Calculated properties

With PBEsol on HSE06 geometries, we obtain for Bi_Y in cubic yttrium(III) oxide (Ia-3, cubic) (charge -1, spin 1/2, on the Y site with 6 O at a mean 2.28 Å, about C3 symmetry, nucleus: Bi with 6 O at 2.37 to 2.61 Å, part of the defect and with the most spin) (remark: this charge is never the stable one; the isotropic part lacks core polarization) an isotropic hyperfine constant a_iso of bismuth-209 of -919 MHz and a b for ²⁰⁹Bi (A∥ = a + 2b) of 536 MHz.